## InGaAlSb3 [P3m1], Pb substituting for In (site 1 of 2), 1 in 6
DFT-PBEsol results
remark: doubtful
substitution energy E_sub: 0.89 eV